DFT results

CsCuAm2Se4 [Cmcm, #63]
functional: r2SCAN+rVV10
ρλ figure of merit along the worst transport axis: 99.7 ×10⁻¹⁶ Ω m²
current spin polarisation P: 100 %

Li2Pb3Cl8 [C2/m, #12]
functional: r2SCAN+rVV10
average Bader volume of Li: 3.8 Å³
average Bader volume of Pb: 24.2 Å³
average Bader volume of Cl: 34.5 Å³

Zr3CoRu2 [P4/mmm, #123]
functional: r²SCAN
net magnetization: 0.14 T
spin polarization at the Fermi level: 44 %

Ba3NiZn2 [Pnma, #62]
functional: r²SCAN
nearest-neighbour Ni–Zn distance: 2.47 Å
nearest-neighbour Ba–Zn distance: 3.23 Å
nearest-neighbour Ba–Ni distance: 3.28 Å